triclinic C₁₁H₁₆N₃O₈P [P1̄] was studied in r²SCAN+rVV10, where its H–O nearest-neighbor distance equals 0.98 angstrom, its C–H nearest-neighbor distance equals 1.08 angstrom, its O–N nearest-neighbor distance equals 1.22 angstrom, its C–O nearest-neighbor distance equals 1.24 angstrom, its minimum C–C interatomic distance equals 1.37 angstrom and its C–P nearest-neighbor distance equals 1.79 angstrom.
Within r²SCAN+U, triclinic CuFe₂Ti₃(PO₄)₆ [P1] is found to have a P–O nearest-neighbor distance of 1.48 angstrom, a Ti–O nearest-neighbor distance of 1.86 angstrom, a Cu–O nearest-neighbor distance of 1.90 angstrom and a Fe–O nearest-neighbor distance of 2.05 angstrom.
Ba6AgZn5 [Cmmm] was studied in r2SCAN, where its Ba–Zn nearest-neighbor distance equals 3.46 angstrom and its Ba–Ag nearest-neighbor distance equals 3.53 angstrom.
orthorhombic TlAtCl₄ [Fddd] was studied in r²SCAN+rVV10, where its At–Cl nearest-neighbor distance equals 2.59 angstrom and its Tl–Cl nearest-neighbor distance equals 3.26 angstrom.